First-principles data

Formula & Case & Functional & Remark & Bader charge on Al in the ground state [e] & net Bader charge of the core-ionized aluminum atom, core-hole charge included [e] \\
\hline
amorphous Al₂O₃ surface at a coverage of 7.2 F atoms per nm² & surface Al atom (bonded to 4 O and F; 6.3 Å below the adsorbate-free surface's top heavy atom) beside reacted AlMe3 (split into C2H6Al (on F) and CH3 (on Al)), surface coverage 0.90 nm⁻² & r²SCAN on r²SCAN+rVV10 geometries & one small patch, and a learned potential made the glass; the surface is metastable, as it has a lower form; other products may be lower & 2.51 & 3.00 \\